DFT results

According to DFT (r2SCAN), Sm₃WO₉B [P6₃] has an elastic stiffness C11 of 230 GPa, an elastic stiffness C12 of 98.8 GPa, an elastic stiffness C13 of 91.4 GPa, an elastic stiffness C33 of 229 GPa and an elastic stiffness C44 of 58.5 GPa. According to DFT (r2SCAN), HoNaS₂ [R3̄m] has an elastic stiffness C11 of 119 GPa, an elastic stiffness C12 of 29.6 GPa, an elastic stiffness C13 of 24.9 GPa, an elastic stiffness C33 of 73.7 GPa, an elastic stiffness C44 of 28.5 GPa and an elastic stiffness C14 of 4.9 GPa. According to DFT (r2SCAN), Cu2PS3 [Imm2] has an elastic stiffness C11 of 174 GPa, an elastic stiffness C12 of 30.0 GPa, an elastic stiffness C13 of 63.1 GPa, an elastic stiffness C22 of 151 GPa, an elastic stiffness C23 of 60.1 GPa and an elastic stiffness C33 of 92.7 GPa. At the DFT (r2SCAN) level, Sn₃Rh₅ [Cmmm] shows an elastic stiffness C11 of 286 GPa, an elastic stiffness C12 of 141 GPa, an elastic stiffness C13 of 161 GPa, an elastic stiffness C22 of 268 GPa, an elastic stiffness C23 of 137 GPa and an elastic stiffness C33 of 303 GPa. At the DFT (r2SCAN) level, InNi₂Ca [Pmma] shows an elastic stiffness C11 of 140 GPa, an elastic stiffness C12 of 62.3 GPa, an elastic stiffness C13 of 23.5 GPa, an elastic stiffness C22 of 144 GPa, an elastic stiffness C23 of 49.7 GPa and an elastic stiffness C33 of 125 GPa. According to DFT (r2SCAN), Ga₄Cu [Cmmm] has an elastic stiffness C11 of 130 GPa, an elastic stiffness C12 of 57.6 GPa, an elastic stiffness C13 of 57.3 GPa, an elastic stiffness C22 of 120 GPa, an elastic stiffness C23 of 50.4 GPa and an elastic stiffness C33 of 120 GPa. At the DFT (r2SCAN) level, Ni₆Ge₂Si [P6̄2m] shows an elastic stiffness C11 of 295 GPa, an elastic stiffness C12 of 143 GPa, an elastic stiffness C13 of 178 GPa, an elastic stiffness C33 of 177 GPa and an elastic stiffness C44 of 96.2 GPa. According to DFT (r2SCAN), Al₂Au₄Cu [R3̄m] has an elastic stiffness C11 of 193 GPa, an elastic stiffness C12 of 125 GPa, an elastic stiffness C13 of 95.8 GPa, an elastic stiffness C33 of 177 GPa, an elastic stiffness C44 of 27.2 GPa and an elastic stiffness C14 of -13.1 GPa. According to DFT (r2SCAN), Ag₅YS₄ [Immm] (remark: elastically unstable) has an elastic stiffness C11 of 94.1 GPa, an elastic stiffness C12 of 47.2 GPa, an elastic stiffness C13 of 43.7 GPa, an elastic stiffness C22 of 93.5 GPa, an elastic stiffness C23 of 55.9 GPa and an elastic stiffness C33 of 147 GPa. According to r²SCAN+rVV10, Y3PTe2 [C2/m] has an elastic stiffness C11 of 129 GPa, an elastic stiffness C12 of 37.4 GPa, an elastic stiffness C13 of 51.7 GPa, an elastic stiffness C22 of 130 GPa, an elastic stiffness C23 of 51.5 GPa and an elastic stiffness C33 of 115 GPa. According to DFT (r2SCAN), Ta₂Hg₂O₇ pyrochlore has an elastic stiffness C11 of 276 GPa, an elastic stiffness C12 of 128 GPa and an elastic stiffness C44 of 88.4 GPa. At the DFT (r2SCAN) level, Pd₅YLaGe₂ [P4/mmm] shows an elastic stiffness C11 of 152 GPa, an elastic stiffness C12 of 92.3 GPa, an elastic stiffness C13 of 104 GPa, an elastic stiffness C33 of 175 GPa, an elastic stiffness C44 of 47.4 GPa and an elastic stiffness C66 of 36.7 GPa. At the DFT (r2SCAN) level, Ag2ZnSiO4 [Pc] shows an elastic stiffness C11 of 149 GPa, an elastic stiffness C12 of 99.7 GPa, an elastic stiffness C13 of 111 GPa, an elastic stiffness C22 of 117 GPa, an elastic stiffness C23 of 94.9 GPa and an elastic stiffness C33 of 170 GPa. At the r²SCAN+U level, Mn₃Ca₄O₁₀ [Pbca] shows an elastic stiffness C11 of 275 GPa, an elastic stiffness C12 of 113 GPa, an elastic stiffness C13 of 135 GPa, an elastic stiffness C22 of 269 GPa, an elastic stiffness C23 of 111 GPa and an elastic stiffness C33 of 293 GPa. At the r²SCAN+rVV10 level, Ba2Ca2BiSbS [I4mm] shows an elastic stiffness C11 of 90.7 GPa, an elastic stiffness C12 of 14.5 GPa, an elastic stiffness C13 of 11.7 GPa, an elastic stiffness C33 of 82.5 GPa, an elastic stiffness C44 of 16.5 GPa and an elastic stiffness C66 of 26.5 GPa. According to r²SCAN+U+rVV10, FeCl₂ [C2/m] has an elastic stiffness C46 of -1.2 GPa. According to DFT (r2SCAN), Mo₃V₄Ti₄ [C2/m] has an elastic stiffness C11 of 202 GPa, an elastic stiffness C12 of 135 GPa, an elastic stiffness C13 of 108 GPa, an elastic stiffness C22 of 211 GPa, an elastic stiffness C23 of 115 GPa and an elastic stiffness C33 of 216 GPa. According to r²SCAN+rVV10, AlCdCuTe₃ [Cm] has an elastic stiffness C44 of 25.4 GPa, an elastic stiffness C55 of 23.0 GPa, an elastic stiffness C66 of 15.3 GPa, an elastic stiffness C15 of -2.3 GPa, an elastic stiffness C25 of -6.4 GPa and an elastic stiffness C35 of 9.1 GPa. At the DFT (r2SCAN) level, PdK₃F₆ [P2₁/c] shows an elastic stiffness C44 of 13.0 GPa, an elastic stiffness C55 of 9.2 GPa, an elastic stiffness C66 of 14.2 GPa, an elastic stiffness C15 of -1.9 GPa, an elastic stiffness C25 of -3.2 GPa and an elastic stiffness C35 of 4.7 GPa. According to r²SCAN+rVV10, C₁₅H₁₁NO₄ [P1̄] has an elastic stiffness C11 of 23.6 GPa, an elastic stiffness C12 of 8.8 GPa, an elastic stiffness C13 of 10.1 GPa, an elastic stiffness C22 of 24.8 GPa, an elastic stiffness C23 of 14.2 GPa and an elastic stiffness C33 of 27.3 GPa. According to r²SCAN+rVV10, CdSnBi2 [I-42d] has an elastic stiffness C11 of 46.3 GPa, an elastic stiffness C12 of 29.3 GPa, an elastic stiffness C13 of 31.2 GPa, an elastic stiffness C33 of 49.9 GPa, an elastic stiffness C44 of 19.9 GPa and an elastic stiffness C66 of 19.5 GPa. According to DFT (r2SCAN), AgSr₈ [I4/mmm] has an elastic stiffness C11 of 14.3 GPa, an elastic stiffness C12 of 8.9 GPa, an elastic stiffness C13 of 10.5 GPa, an elastic stiffness C33 of 22.2 GPa, an elastic stiffness C44 of 11.7 GPa and an elastic stiffness C66 of 9.5 GPa. According to r²SCAN+rVV10, C₃H₄KN₃O₄ [C2/m] has an elastic stiffness C11 of 44.4 GPa, an elastic stiffness C12 of 21.7 GPa, an elastic stiffness C13 of 27.7 GPa, an elastic stiffness C22 of 91.6 GPa, an elastic stiffness C23 of 19.9 GPa and an elastic stiffness C33 of 32.1 GPa. At the r²SCAN+rVV10 level, C9H16O5S [P21] shows an elastic stiffness C11 of 21.0 GPa, an elastic stiffness C12 of 8.9 GPa, an elastic stiffness C13 of 10.1 GPa, an elastic stiffness C22 of 22.8 GPa, an elastic stiffness C23 of 11.7 GPa and an elastic stiffness C33 of 33.1 GPa.